Calculated properties

According to r²SCAN, a Hf atom (bonded to 5 O at 2.03 to 2.27 Å and 1 N at 2.05 Å; bonded to the added N; 3.0 Å into the monoclinic HfO2(010) from the electrode's outer plane) at N on O's site (1.5 Å into the monoclinic HfO2(010) from the electrode's outer plane) in a stack of TiN(001)/m-HfO2(010)/TiN(001) stack with 7.5 extra O atoms per nm² (remark: one small model of the interface; includes a wider rearrangement of the stack) has a Bader charge on Hf in the ground state of 2.67 e and an on-site electron population difference, core-hole state minus ground state, in bands within ~1 eV of EF of 0.12.